Simulation summary

Compound  Symmetry  System  Functional  Remark  Result
Y₃PtIn₃Sn₂(101̄0) surface  P6̄2m  6.5 Å thin film  r²SCAN+D3(BJ)-ATM  doubtful  work function 3.63 eV
Ti3Mo2Pt  P4/mmm  (110) surface, 6.7 Å film  BEEF-vdW  -  density of states within about 0.2 eV of the Fermi level 1.286 states/eV per atom